First-principles data

Calculations on the K3As(0001) (P6_3/mmc)/GaPO4(0001) (P3_121) heterojunction with r²SCAN+rVV10 with HSE06 band edges yield a barrier height for holes going from K3As to GaPO4 of 3.97 eV and a barrier height for electrons going from GaPO4 to K3As of -2.01 eV.
Calculations on the GeTe(100) (Fm-3m)/NaBr(100) (Fm-3m) heterojunction with r²SCAN+rVV10 with HSE06 band edges yield a barrier height for holes going from GeTe to NaBr of 3.03 eV and a barrier height for electrons going from NaBr to GeTe of -2.03 eV.